First-principles data

ordered Ga0.5In0.5N (R3m, No. 160) | revPBE+D3(BJ) | volume: 14 Å³/atom
hcp yttrium (P6_3/mmc, No. 194), (11-20) biaxial strain, ε∥ = +1.5%, ε⊥ = 0 | MACE-MPA-0 (machine-learned potential) | energy relative to the unstrained cell: 4.669 meV/atom | mean in-plane stress, positive in tension: 1.476 GPa
caesium chloride (P6_3/mmc, No. 194) | PBE+D3 | formation energy: -2.1 eV/atom [experiment: CsCl (alpha): formation enthalpy -442.83 kJ/mol, or -2.2948 eV/atom (298.15 K)]
zinc-blende aluminium arsenide (F-43m, No. 216), at p = 0.5 GPa | WC | hole mass (harmonic mean over directions): 0.232 m_e
SrAl2Ga2 (P-3m1) | DFT (PBE) | volume: 25 Å³/atom
L11 PtAg (R-3m) | DFT (PBEsol) | formation energy: -0.1 eV/atom
BaAlGe (I4_1md, No. 109) | PET-OMat-S (machine-learned potential) | volume: 29 Å³/atom
Ru3Mo (P4/mmm, No. 123), lattice parameters set to W3Mo values | AM05 (remark: doubtful) | mean Fermi velocity: 2.582 10⁵ m/s
osmium diantimonide (Pnnm, No. 58) | B3PW91 | calculated band gap: 1.3 eV [experiment: band gap 0.2 eV]
ordered CdS0.5Se0.5 (P3m1, No. 156) | HSE06 hybrid DFT | calculated band gap: 1.8 eV
CoPtNiAl3 (P4mm, No. 99) | PET-OMat-S (machine-learned potential) (remark: without LO-TO splitting) | highest zone-center phonon: 344 cm-1
ordered Sc0.5Al0.5N (P4/mmm, No. 123), +3.6% axial strain along [110] at fixed cross-section | WC | electron effective mass: 0.24 m_e